First-principles data

An O atom (neighbours Ga at 1.80 Å (which has 4 O), Zn at 1.93 Å (4 O), In at 2.15 Å (4 O); 3.04 Å from the defect) at an O vacancy (charge +1; the missing O was bonded to 2 In, 1 Ga and 1 Zn; nearest metals In at 2.0 Å, Zn at 2.2 Å, Ga at 2.3 Å, In at 2.8 Å and Zn at 3.2 Å) in amorphous InGaZnO4 was studied in LAK on r2SCAN geometries (remark: not checked against measurements; a learned potential made the glass; it may ionize in a larger cell; this form is never the stable one in HSE06), where its isotropic ¹⁷O hyperfine coupling equals -74.5 MHz, its principal ¹⁷O hyperfine value (smallest in size) equals -64.5 MHz, its principal ¹⁷O hyperfine value (middle in size) equals -65.3 MHz and its principal ¹⁷O hyperfine value (largest in size) equals -93.9 MHz.